Task: estimate the DFT-PBEsol result for Hg2AgAu in Pmm2 (under biaxial strain of -0.75% in the (001) plane).
Answer: cell parameter a 3.034 Å, lattice parameter b 4.706 Å, unit-cell parameter c 5.243 Å, ρ_calc 15.66 g/cm^3, average nearest-neighbor distance 2.920 Å and minimum first-shell distance around Ag 2.918 Å